First-principles data

[r²SCAN on HSE06 geometries] β-gallium oxide in C2/m, No. 12, Li–Ca defect pair (Li(i)–Ca(Ga)), charge +1, spin 1/2, on the Ga site with 6 O at a mean 2.00 Å, about C1 symmetry, nucleus: Ga with 4 O at 1.80 to 1.91 Å, 1.91 Å from the atom with the most spin: quadrupole coupling eQVzz/h of ⁶⁹Ga = 32.0 MHz, net spin on the atom (in its Voronoi cell) = -0.006 electrons
[DD-PBE0 on HSE06 geometries] wurtzite GaN in P63mc, F on N's site next to Zn on Ga's site, charge 0, spin 1/2, about C1 symmetry, nucleus: Ga with 3 N at 1.95 to 1.96 Å, with the most spin (remark: this charge is never the stable one): quadrupole coupling eQVzz/h of ⁶⁹Ga = 26.7 MHz, net spin on the atom (in its Voronoi cell) = 0.371 electrons